Experimentally, ZnSe (F-43m) has a band gap of 2.58 eV (298 K, direct). According to r2SCAN, ZnSe (space group Cmc21) has a calculated VBM–CBM gap of 1.9 eV.